Formula & Symmetry & Theory & Average electron effective mass [m0] \\
\hline
CaSbTe$_3$ & R$\bar{3}$ & rev-vdW-DF2 & 0.60 \\